DFT-r2SCAN predicts that Nb2AlGa [F222] has a density of states within about 0.4 eV of the Fermi level of 0.335 states/eV per atom.